Relaxed structures from a DFT study of W on Si's site at the 30° Shockley partial in Si (Fd-3m)

They can include metastable forms and reference structures, such as a clean host or a free molecule. Learned potentials proposed many of the starting structures, and made any amorphous part.

The defect in the perfect supercell (Si575W, net moment 2 μB), relaxed in r2SCAN:
576
Lattice="20.0042 -18.8602 0 20.0042 18.8602 0 0 0 15.3993" pbc="T T T"
Si 20.005 -16.502 0.001
Si 22.227 -15.717 0
Si 15.559 -13.358 0
Si 22.226 -13.359 0.001
Si 17.782 -12.573 0
Si 24.448 -12.574 0.001
Si 11.114 -10.215 0
Si 17.781 -10.216 0
Si 24.448 -10.216 0
Si 13.336 -9.43 0
Si 20.004 -9.43 0
Si 26.671 -9.431 0.001
Si 13.336 -7.072 0
Si 20.003 -7.073 0
Si 26.654 -7.073 0.009
Si 8.891 -6.286 0
Si 15.558 -6.287 0
Si 22.224 -6.287 0
Si 28.873 -6.283 0.018
Si 8.891 -3.929 0
Si 15.559 -3.93 0
Si 22.226 -3.929 0
Si 28.89 -3.926 0
Si 35.566 -3.926 0.003
Si 4.446 -3.143 0
Si 11.114 -3.143 0
Si 17.781 -3.144 0
Si 24.448 -3.143 0
Si 31.107 -3.125 0.018
Si 4.446 -0.786 0
Si 11.114 -0.786 0
Si 17.782 -0.787 0
Si 24.449 -0.785 0
Si 31.112 -0.769 0.009
Si 37.788 -0.784 0.001
Si 0.002 0.001 0.001
Si 6.668 -0.001 0
Si 13.336 -0.001 0
Si 20.004 0 0
Si 26.672 0.001 0
Si 33.341 0.002 0.001
Si 6.667 2.356 0
Si 13.336 2.357 0
Si 20.005 2.357 0
Si 26.672 2.359 0
Si 33.34 2.359 0
Si 8.89 3.141 0.001
Si 15.56 3.14 0
Si 22.227 3.143 0
Si 28.894 3.146 0
Si 35.563 3.145 0.001
Si 8.89 5.498 0.001
Si 15.561 5.497 0
Si 22.227 5.501 0
Si 28.895 5.503 0
Si 11.113 6.284 0.001
Si 17.782 6.285 0
Si 24.45 6.287 0
Si 31.118 6.288 0
Si 11.111 8.64 0.003
Si 17.783 8.643 0
Si 24.45 8.645 0
Si 13.341 9.403 0.008
Si 20.006 9.43 0
Si 26.673 9.431 0
Si 20.008 11.787 0
Si 26.673 11.788 0
Si 15.586 12.578 0.008
Si 22.23 12.574 0
Si 22.228 14.931 0
Si 17.784 15.718 0.001
Si 13.377 11.758 0.066
Si 18.893 -15.716 1.925
Si 18.892 -13.359 1.925
Si 25.561 -13.36 1.925
Si 14.447 -12.572 1.925
Si 21.115 -12.574 1.925
Si 14.447 -10.215 1.925
Si 21.114 -10.217 1.925
Si 27.783 -10.217 1.926
Si 10.002 -9.429 1.925
Si 16.67 -9.43 1.925
Si 23.336 -9.431 1.926
Si 10.003 -7.072 1.925
Si 16.669 -7.073 1.925
Si 23.329 -7.073 1.928
Si 30.004 -7.075 1.927
Si 12.225 -6.286 1.925
Si 18.892 -6.287 1.925
Si 25.549 -6.286 1.932
Si 32.223 -6.282 1.946
Si 5.557 -3.929 1.925
Si 12.225 -3.929 1.925
Si 18.893 -3.93 1.925
Si 25.558 -3.928 1.926
Si 32.23 -3.926 1.927
Si 7.78 -3.143 1.925
Si 14.447 -3.144 1.925
Si 21.115 -3.143 1.925
Si 27.781 -3.142 1.926
Si 34.453 -3.142 1.926
Si 1.113 -0.785 1.925
Si 7.78 -0.786 1.925
Si 14.448 -0.786 1.925
Si 21.115 -0.786 1.925
Si 27.782 -0.783 1.926
Si 34.452 -0.785 1.926
Si 3.335 0 1.925
Si 10.002 -0.001 1.925
Si 16.671 -0.002 1.925
Si 23.338 0 1.925
Si 30.001 0.011 1.932
Si 36.675 0.001 1.925
Si 3.334 2.358 1.925
Si 10.002 2.356 1.925
Si 16.671 2.355 1.925
Si 23.338 2.358 1.925
Si 30.004 2.366 1.928
Si 36.674 2.358 1.925
Si 5.557 3.143 1.925
Si 12.225 3.141 1.926
Si 18.893 3.143 1.925
Si 25.561 3.144 1.925
Si 32.229 3.145 1.926
Si 12.225 5.497 1.926
Si 18.894 5.5 1.925
Si 25.561 5.501 1.925
Si 32.229 5.503 1.925
Si 7.779 6.286 1.925
Si 14.451 6.274 1.93
Si 21.116 6.286 1.925
Si 27.783 6.288 1.925
Si 14.454 8.627 1.934
Si 21.117 8.644 1.925
Si 27.784 8.645 1.925
Si 10.001 9.429 1.926
Si 16.672 9.429 1.925
Si 23.339 9.43 1.925
Si 16.688 11.787 1.934
Si 23.34 11.788 1.925
Si 18.906 12.574 1.93
Si 25.562 12.574 1.925
Si 18.896 14.932 1.926
Si 21.118 15.718 1.926
Si 20.004 -16.503 3.85
Si 11.114 -10.215 3.85
Si 13.336 -9.429 3.85
Si 13.335 -7.072 3.85
Si 8.892 -6.286 3.85
Si 15.558 -6.287 3.85
Si 8.891 -3.929 3.85
Si 15.558 -3.93 3.85
Si 28.895 -3.929 3.849
Si 11.114 -3.144 3.85
Si 17.781 -3.145 3.849
Si 4.446 -0.785 3.85
Si 11.114 -0.787 3.85
Si 17.782 -0.788 3.849
Si 37.786 -0.786 3.85
Si 0.001 0 3.85
Si 6.669 0 3.85
Si 20.004 0 3.85
Si 6.668 2.357 3.85
Si 20.005 2.357 3.85
Si 22.227 3.143 3.85
Si 8.891 5.5 3.85
Si 22.228 5.501 3.849
Si 11.114 6.285 3.85
Si 24.45 6.287 3.85
Si 24.451 8.644 3.849
Si 13.336 9.428 3.85
Si 26.673 9.431 3.849
Si 26.674 11.789 3.849
Si 15.56 12.574 3.85
Si 17.783 15.717 3.85
Si 22.227 -15.717 3.85
Si 15.558 -13.359 3.85
Si 22.226 -13.359 3.85
Si 17.781 -12.573 3.85
Si 24.449 -12.574 3.85
Si 17.781 -10.216 3.85
Si 24.448 -10.216 3.85
Si 20.003 -9.43 3.85
Si 26.671 -9.43 3.85
Si 20 -7.073 3.851
Si 26.669 -7.073 3.851
Si 22.221 -6.287 3.853
Si 28.892 -6.287 3.85
Si 22.225 -3.929 3.851
Si 35.564 -3.929 3.85
Si 4.447 -3.143 3.85
Si 24.448 -3.143 3.851
Si 31.117 -3.141 3.85
Si 24.448 -0.785 3.85
Si 31.117 -0.783 3.851
Si 13.337 -0.001 3.85
Si 26.671 0.001 3.851
Si 33.34 0.001 3.85
Si 13.337 2.356 3.85
Si 26.672 2.359 3.85
Si 33.34 2.359 3.85
Si 8.891 3.143 3.85
Si 15.561 3.138 3.852
Si 28.893 3.149 3.852
Si 35.563 3.144 3.85
Si 15.563 5.493 3.854
Si 28.894 5.505 3.851
Si 17.783 6.285 3.85
Si 31.117 6.288 3.85
Si 11.113 8.643 3.85
Si 17.783 8.643 3.85
Si 20.006 9.429 3.85
Si 13.337 11.787 3.861
Si 20.012 11.787 3.854
Si 22.233 12.574 3.852
Si 22.229 14.931 3.85
Si 18.893 -15.717 5.775
Si 18.892 -13.359 5.775
Si 25.561 -13.359 5.775
Si 14.447 -12.573 5.775
Si 21.115 -12.574 5.775
Si 14.447 -10.216 5.775
Si 21.115 -10.216 5.775
Si 27.783 -10.216 5.775
Si 10.002 -9.429 5.775
Si 16.669 -9.43 5.775
Si 23.337 -9.43 5.775
Si 10.003 -7.072 5.775
Si 16.667 -7.073 5.775
Si 23.335 -7.073 5.775
Si 30.004 -7.073 5.775
Si 12.225 -6.287 5.775
Si 18.889 -6.287 5.775
Si 25.558 -6.286 5.775
Si 32.226 -6.285 5.775
Si 5.558 -3.929 5.775
Si 12.225 -3.929 5.775
Si 18.892 -3.93 5.775
Si 25.561 -3.929 5.775
Si 32.228 -3.927 5.775
Si 7.781 -3.143 5.775
Si 14.447 -3.144 5.775
Si 21.114 -3.143 5.775
Si 27.784 -3.144 5.775
Si 34.452 -3.143 5.775
Si 1.112 -0.786 5.775
Si 7.78 -0.786 5.775
Si 14.448 -0.787 5.775
Si 21.115 -0.786 5.775
Si 27.783 -0.786 5.775
Si 34.452 -0.785 5.775
Si 3.335 0 5.775
Si 10.003 0 5.775
Si 16.672 -0.004 5.775
Si 23.337 0.001 5.775
Si 30.005 0.003 5.775
Si 36.675 0 5.775
Si 3.334 2.358 5.775
Si 10.003 2.357 5.775
Si 16.673 2.352 5.775
Si 23.338 2.358 5.775
Si 30.005 2.36 5.775
Si 36.674 2.358 5.775
Si 5.557 3.143 5.775
Si 12.225 3.142 5.775
Si 18.894 3.142 5.775
Si 25.56 3.145 5.775
Si 32.228 3.145 5.775
Si 12.225 5.5 5.775
Si 18.895 5.5 5.775
Si 25.561 5.502 5.775
Si 32.229 5.502 5.775
Si 7.779 6.286 5.775
Si 14.448 6.284 5.775
Si 21.117 6.286 5.775
Si 27.782 6.291 5.775
Si 14.449 8.643 5.774
Si 21.118 8.643 5.774
Si 27.784 8.647 5.775
Si 10.002 9.43 5.775
Si 16.671 9.43 5.774
Si 23.34 9.43 5.775
Si 16.672 11.787 5.774
Si 23.345 11.787 5.775
Si 18.895 12.574 5.775
Si 25.566 12.574 5.775
Si 18.894 14.931 5.775
Si 21.117 15.717 5.775
Si 20.004 -16.502 7.7
Si 22.227 -15.717 7.7
Si 15.558 -13.359 7.7
Si 22.226 -13.359 7.7
Si 17.781 -12.573 7.7
Si 24.449 -12.574 7.7
Si 11.113 -10.215 7.7
Si 17.781 -10.216 7.7
Si 24.449 -10.216 7.7
Si 13.336 -9.429 7.7
Si 20.003 -9.43 7.7
Si 26.671 -9.43 7.7
Si 13.336 -7.072 7.7
Si 20 -7.073 7.699
Si 26.669 -7.073 7.699
Si 8.892 -6.286 7.7
Si 15.558 -6.287 7.7
Si 22.221 -6.286 7.697
Si 28.892 -6.287 7.699
Si 8.891 -3.929 7.7
Si 15.558 -3.93 7.7
Si 22.225 -3.929 7.699
Si 28.895 -3.929 7.7
Si 35.564 -3.929 7.699
Si 4.447 -3.143 7.699
Si 11.114 -3.144 7.7
Si 17.781 -3.145 7.7
Si 24.447 -3.142 7.699
Si 31.117 -3.141 7.699
Si 4.447 -0.785 7.699
Si 11.114 -0.787 7.7
Si 17.782 -0.788 7.7
Si 24.448 -0.785 7.699
Si 31.117 -0.783 7.699
Si 37.786 -0.786 7.7
Si 0.001 0 7.7
Si 6.669 0 7.7
Si 13.337 -0.001 7.7
Si 20.004 0 7.7
Si 26.671 0.002 7.699
Si 33.34 0.001 7.699
Si 6.668 2.357 7.7
Si 13.337 2.356 7.699
Si 20.005 2.357 7.7
Si 26.671 2.359 7.699
Si 33.34 2.359 7.7
Si 8.891 3.143 7.7
Si 15.561 3.137 7.698
Si 22.227 3.143 7.7
Si 28.893 3.149 7.697
Si 35.563 3.144 7.7
Si 8.891 5.5 7.7
Si 15.563 5.493 7.696
Si 22.228 5.501 7.7
Si 28.894 5.505 7.699
Si 11.114 6.285 7.7
Si 17.783 6.285 7.699
Si 24.45 6.287 7.7
Si 31.117 6.288 7.7
Si 11.114 8.643 7.699
Si 17.784 8.643 7.699
Si 24.451 8.645 7.7
Si 13.336 9.428 7.699
Si 20.007 9.429 7.699
Si 26.673 9.431 7.7
Si 13.337 11.787 7.689
Si 20.013 11.787 7.695
Si 26.674 11.788 7.7
Si 15.561 12.574 7.699
Si 22.233 12.574 7.698
Si 22.229 14.931 7.699
Si 17.783 15.717 7.699
Si 18.893 -15.717 9.624
Si 18.892 -13.359 9.624
Si 25.561 -13.36 9.624
Si 14.447 -12.572 9.624
Si 21.115 -12.574 9.624
Si 14.447 -10.215 9.624
Si 21.114 -10.217 9.624
Si 27.783 -10.217 9.624
Si 10.002 -9.429 9.625
Si 16.67 -9.43 9.625
Si 23.337 -9.431 9.624
Si 10.003 -7.072 9.625
Si 16.669 -7.073 9.625
Si 23.33 -7.073 9.622
Si 30.004 -7.075 9.622
Si 12.225 -6.286 9.625
Si 18.892 -6.287 9.625
Si 25.549 -6.286 9.617
Si 32.223 -6.282 9.604
Si 5.557 -3.929 9.625
Si 12.225 -3.929 9.625
Si 18.893 -3.93 9.625
Si 25.558 -3.928 9.623
Si 32.23 -3.926 9.622
Si 7.78 -3.143 9.625
Si 14.447 -3.144 9.625
Si 21.115 -3.144 9.625
Si 27.781 -3.141 9.624
Si 34.453 -3.142 9.623
Si 1.113 -0.785 9.624
Si 7.78 -0.786 9.624
Si 14.448 -0.786 9.625
Si 21.116 -0.786 9.625
Si 27.782 -0.783 9.623
Si 34.452 -0.785 9.624
Si 3.335 0 9.624
Si 10.002 -0.001 9.624
Si 16.671 -0.002 9.625
Si 23.338 0 9.625
Si 30.001 0.011 9.617
Si 36.675 0.001 9.624
Si 3.334 2.358 9.624
Si 10.002 2.356 9.624
Si 16.671 2.355 9.624
Si 23.338 2.358 9.625
Si 30.004 2.366 9.622
Si 36.674 2.358 9.624
Si 5.557 3.143 9.624
Si 12.225 3.141 9.624
Si 18.893 3.143 9.624
Si 25.561 3.144 9.625
Si 32.229 3.146 9.624
Si 12.225 5.497 9.623
Si 18.894 5.5 9.624
Si 25.561 5.502 9.625
Si 32.229 5.503 9.624
Si 7.779 6.286 9.624
Si 14.451 6.274 9.62
Si 21.116 6.286 9.624
Si 27.784 6.288 9.625
Si 14.454 8.627 9.615
Si 21.117 8.644 9.624
Si 27.784 8.645 9.625
Si 10.001 9.429 9.623
Si 16.672 9.429 9.624
Si 23.339 9.43 9.624
Si 16.689 11.787 9.615
Si 23.341 11.788 9.624
Si 18.907 12.574 9.62
Si 25.563 12.574 9.625
Si 18.896 14.932 9.623
Si 21.118 15.718 9.624
Si 20.005 -16.502 11.549
Si 22.227 -15.717 11.549
Si 15.559 -13.358 11.549
Si 22.226 -13.359 11.549
Si 17.782 -12.573 11.549
Si 24.448 -12.574 11.549
Si 11.114 -10.215 11.55
Si 17.781 -10.216 11.549
Si 24.448 -10.216 11.549
Si 13.336 -9.43 11.55
Si 20.004 -9.43 11.55
Si 26.671 -9.431 11.549
Si 13.336 -7.072 11.55
Si 20.003 -7.073 11.55
Si 26.655 -7.072 11.54
Si 8.891 -6.286 11.55
Si 15.558 -6.287 11.55
Si 22.225 -6.287 11.55
Si 28.874 -6.282 11.532
Si 8.891 -3.929 11.55
Si 15.559 -3.93 11.55
Si 22.226 -3.929 11.549
Si 28.89 -3.926 11.549
Si 35.566 -3.926 11.546
Si 4.446 -3.143 11.55
Si 11.114 -3.143 11.55
Si 17.781 -3.144 11.55
Si 24.448 -3.143 11.549
Si 31.107 -3.124 11.532
Si 4.446 -0.786 11.549
Si 11.114 -0.786 11.549
Si 17.782 -0.787 11.549
Si 24.449 -0.785 11.549
Si 31.112 -0.769 11.54
Si 37.788 -0.784 11.549
Si 0.002 0.001 11.549
Si 6.668 -0.001 11.549
Si 13.336 -0.001 11.55
Si 20.004 0 11.549
Si 26.672 0.001 11.549
Si 33.341 0.002 11.549
Si 6.667 2.356 11.549
Si 13.336 2.357 11.55
Si 20.005 2.357 11.549
Si 26.672 2.359 11.549
Si 33.34 2.359 11.549
Si 8.89 3.141 11.549
Si 15.56 3.14 11.549
Si 22.227 3.143 11.549
Si 28.894 3.146 11.55
Si 35.563 3.145 11.549
Si 8.89 5.498 11.549
Si 15.561 5.497 11.549
Si 22.227 5.501 11.549
Si 28.895 5.503 11.55
Si 11.113 6.284 11.548
Si 17.782 6.285 11.549
Si 24.45 6.287 11.549
Si 31.118 6.288 11.55
Si 11.112 8.64 11.546
Si 17.784 8.643 11.549
Si 24.45 8.645 11.549
Si 13.342 9.403 11.541
Si 20.006 9.43 11.549
Si 26.673 9.431 11.549
Si 13.378 11.759 11.484
Si 20.009 11.787 11.549
Si 26.673 11.788 11.549
Si 15.587 12.577 11.541
Si 22.23 12.574 11.549
Si 22.228 14.931 11.55
Si 17.784 15.718 11.548
Si 18.896 -15.713 13.475
Si 18.894 -13.356 13.475
Si 25.555 -13.366 13.474
Si 14.447 -12.573 13.475
Si 21.116 -12.572 13.475
Si 14.447 -10.216 13.474
Si 21.116 -10.215 13.475
Si 27.772 -10.232 13.475
Si 10.002 -9.429 13.474
Si 16.67 -9.43 13.475
Si 23.338 -9.43 13.475
Si 10.002 -7.072 13.474
Si 16.669 -7.073 13.475
Si 23.336 -7.072 13.475
Si 29.927 -7.101 13.474
Si 12.225 -6.287 13.475
Si 18.892 -6.287 13.475
Si 25.558 -6.286 13.474
W 32.229 -6.286 13.475
Si 5.557 -3.929 13.474
Si 12.225 -3.929 13.474
Si 18.893 -3.93 13.475
Si 25.559 -3.928 13.474
Si 32.229 -3.844 13.474
Si 7.78 -3.143 13.474
Si 14.447 -3.144 13.474
Si 21.115 -3.143 13.475
Si 27.782 -3.142 13.474
Si 34.473 -3.125 13.474
Si 1.111 -0.787 13.474
Si 7.78 -0.786 13.474
Si 14.448 -0.787 13.474
Si 21.116 -0.786 13.474
Si 27.783 -0.784 13.474
Si 34.463 -0.769 13.474
Si 3.333 -0.002 13.474
Si 10.003 0 13.474
Si 16.671 -0.002 13.474
Si 23.338 0 13.474
Si 30.005 0.002 13.474
Si 36.684 0.01 13.475
Si 3.332 2.355 13.474
Si 10.002 2.357 13.474
Si 16.671 2.355 13.474
Si 23.338 2.358 13.474
Si 30.006 2.36 13.475
Si 36.678 2.365 13.474
Si 5.554 3.138 13.474
Si 12.225 3.144 13.474
Si 18.893 3.143 13.474
Si 25.561 3.144 13.475
Si 32.229 3.144 13.475
Si 12.225 5.501 13.474
Si 18.894 5.5 13.474
Si 25.561 5.502 13.474
Si 32.229 5.502 13.474
Si 7.773 6.274 13.475
Si 14.45 6.283 13.474
Si 21.116 6.287 13.474
Si 27.783 6.288 13.474
Si 14.452 8.639 13.474
Si 21.117 8.644 13.474
Si 27.784 8.646 13.474
Si 9.992 9.404 13.474
Si 16.672 9.428 13.474
Si 23.339 9.43 13.474
Si 16.676 11.785 13.474
Si 23.341 11.788 13.474
Si 18.896 12.572 13.474
Si 25.562 12.574 13.474
Si 18.892 14.93 13.474
Si 21.115 15.716 13.474
